Simulation summary

formula, theory, remark, activation barrier from the separately adsorbed reactants [eV]
c-[CH(O)CHCHCHCHCH]* + O* → c-[CCHCHCH(O)CHCH]* + OH* on Ir(100), RPBE//rev-vdW-DF2, "the barrier may be too low, as DFT didn't follow the whole path; a lower minimum lies just before the saddle", 1.32
reaction HCl* + O* → OH* + Cl* on Al/Cu-terminated θ-CuAl2(101), rev-vdW-DF2, this method missed its lab check, 0.05